Computed values

At the DFT (r2SCAN) level, Bi1 O4 Sc1 (P2/c) shows a formation energy of -2.1 eV/atom.
According to DFT (r2SCAN), As1 Sn1 V6 (Pm-3) has a net magnetization of 0.0 Bohr magnetons per atom.
At the DFT (r2SCAN) level, Ca2MnO4 (I41/acd) shows an elongation of the equilibrium crystal habit of 1, a Wulff shape flatness of 1.208, a percentage of total facet area from the dominant form in the equilibrium morphology of 39 %, a Wulff-shape surface energy Σγ_hkl A_hkl/ΣA_hkl of 1.07 J/m2, an energy of formation of a 5 nm nanocrystal of -2.712 eV/atom and a sphericity (Wulff construction) of 0.86.
According to hybrid DFT (HSE06), Ba15 O48 Pb1 Ti12 Zr4 (R3m) has a cell volume per atom of 13 Å^3/atom.
According to hybrid DFT (HSE06), Bi7 Cu1 Sb24 Se48 (Cm) has a theoretical band gap Eg of 0.0 eV.
According to DFT (r2SCAN), Ag4 In3 Na2 (P-3m1) has a cell volume per atom of 21 Å^3/atom.
At the r²SCAN+rVV10 level, Ca1 La1 Mg1 (P4/nmm) shows a cell volume per atom of 34 Å^3/atom.
According to r²SCAN+rVV10, the (150) facet of Br1 Hg2 In1 (Cmcm) has a surface energy of 0.4 J/m2.
According to DFT (r2SCAN), As27 Ga26 Pd1 (F-43m) has a compression modulus of 72 GPa.
At the RPBE level, the (201) surface of ScTi3N4 (Cmmm) (remark: on (201), with the saddle 0.12 eV below the gas) shows an activation barrier Ea for dissociating gaseous H2O on the surface, calculated with the RPBE functional of 0.00 eV.
At the DFT (r2SCAN) level, Li2 Mn1 N2 (P-3m1) shows a cell volume per atom of 8 Å^3/atom.
At the r²SCAN+rVV10 level, Bi5 Ga2 O12 (C2/m) shows a cell volume per atom of 13 Å^3/atom.